First-principles data

SCAN run on ReMo₂S₃Se₃ [P3m1, no. 156] (remark: doubtful: it includes the strain energy of another functional's geometry) finished: energy of formation = -0.6 eV per atom
PET-OMat-S (machine-learned potential) run on Hf8Co3Cu [C222] finished: energy of formation = -0.2 eV per atom
SevenNet-l3i5 (machine-learned potential) run on BaPbHf₂O₆ [Pmm2, no. 25] finished: volume = 15 Å³ per atom
HSE run on CrZn₁₂ [Im3̄, no. 204] (remark: not the ground state; doubtful: it includes the strain energy of another functional's geometry) finished: energy of formation = 0.1 eV per atom